DFT results

Mn2TaB6 (P6/mmm), fixed TaMo2B6 cell / revTPSS / average DOS within approximately ±0.2 eV of the Fermi level: 0.427 states/eV per atom / spin polarization around the Fermi energy: 15.36 % / highest spin moment of any atom: 2.605 μB